Calculated properties

## SrMgCu2Ga2 (space group C2/m), Zn substituting for Mg, 1 in 4
HSE06 hybrid DFT results
density of states within about 0.4 eV of the Fermi level: 0.322 states/eV per atom